{"compound": "Cd3SeTe2 (11-20)", "space_group": "P3m1", "system": "6.7 Å thick film", "method": "DFT (LDA)", "γ_surf [J m⁻²]": 0.4}